The (110) facet of Ni4SmSi in Cmmm, No. 65 was studied in RPBE, where its RPBE energy barrier for dissociative chemisorption of CO(g) equals 0.00 eV, its activation barrier E_a for CO(ads) dissociation calculated with the RPBE functional equals 1.27 eV, its RPBE transition-state energy for CO dissociation equals -0.71 eV, its DFT-RPBE adsorption energy E_ad of molecularly adsorbed CO equals -1.98 eV and its dissociative chemisorption energy of CO with fragments on neighbouring sites at the RPBE level equals -2.41 eV.
delafossite copper aluminum oxide in R-3m, No. 166 was studied in DFT-HSE06, where its calculated E_g^dir equals 3.98 eV.
mixed CH3/H-terminated Ge(111) (CH3:H = 2:1) was studied in DFT-PBEsol (remark: counted from the hydrogen-terminated face), where its surface stress change equals 0.0140 N/m.
Within r²SCAN+rVV10, against HSE06's band edges, hydrogen at an interstitial site (H_{i}) in AuCu2CsS2 in C2/m, No. 12 is found to have a donor depth below E_c of 1.90 eV, an acceptor transition level relative to the valence band maximum of 1.47 eV and a distance of the deepest charge transition level from the closer band edge of 0.83 eV.